Computed values

We ran r2SCAN+rVV10 on a (111)-stacked superlattice of perovskite-structured CaTiO3 and CaZrO3 (fully relaxed P21/c cell, repeat of 1 + 1 cation layers) (remark: not checked against measurements) and found that its calculated energy band gap is 3.45 eV.

When a (001)-oriented ferroelectric PbZr0.5Ti0.5O3 film (P4mm) sandwiched between short-circuited TiN(001) electrodes (16 cation planes thick, ending in (Zr,Ti)O2 below and PbO above, ordered alloy, rock-salt TiN strained to fit the film, abrupt single-domain model, polarized toward the top interface, planes counted from the interface that the polarization points away from) is calculated with r2SCAN+rVV10 (remark: not checked against measurements; the electrode is strained by up to 5.5%), the DOS at the Fermi level in cation layer 1 is 0.047 per eV per cation, the DOS at the Fermi level in cation layer 2 is 0.0017 per eV per cation, the DOS at the Fermi level in cation layer 3 is 0.00055 per eV per cation, the DOS at the Fermi level in cation layer 4 is 7.1e-05 per eV per cation, the DOS at the Fermi level in cation layer 5 is 3e-05 per eV per cation and the DOS at the Fermi level in cation layer 6 is 5.7e-06 per eV per cation.